Calculated properties

Crystal, System, Method, Center-to-ligand d_min(P–O) [Å], Longest centre–ligand distance r_max(P–O) [Å], Smallest angle between two P–O bonds at the same P atom [°], Widest angle at phosphorus between two P–O bonds [°]
gaseous PO(OH)2⁺, "singlet, cation of: dihydroxooxophosphorus", ωB97X-D3(BJ), 1.431, 1.522, 104, 128
gaseous PO2(OH)⁻, "doublet, anion of: hydroxodioxophosphorus", ωB97X-D3(BJ), 1.497, 1.679, 106, 125